Task: estimate the PBEsol result for a single TiOI₂ sheet adopting the NbOI₂ crystal structure (in a form with no polar shift, on the polar form's lattice) (remark: not checked against measurements; rough, as the gap is nearly or fully closed; the gap closes away from the polar form, so it's sensitive to the k-mesh).
Answer: energy relative to the polar form 84.11 meV per 8-atom cell